DFT results

crystal & symmetry & system & functional & remark & result \\
\hline
(11$\bar{2}$0)-oriented CoNiCuAl$_{2}$ surface & P3m1 & 5.9 Å film & vdW-DF2 & - & average DOS within approximately ±0.2 eV of the Fermi level 0.796 states/eV per atom \\
(11$\bar{2}$0)-oriented Zr$_{4}$Sb$_{2}$AsP surface & P$\bar{3}$m1 & 3.8 Å film & SOGGA & - & average DOS within approximately ±0.2 eV of the Fermi level 0.570 states/eV per atom \\
CuAs$_{2}$Se & P3m1 & - & HSE06+D3(BJ) & - & average DOS within approximately ±0.2 eV of the Fermi level 0.320 states/eV per atom; mean Fermi speed 6.716 10⁵ m/s \\
(11$\bar{2}$0)-oriented BaRhAg$_{2}$In$_{4}$ surface & R$\bar{3}$m & 11.5 Å film & HSE06 & doubtful & average DOS within approximately ±0.2 eV of the Fermi level 0.331 states/eV per atom \\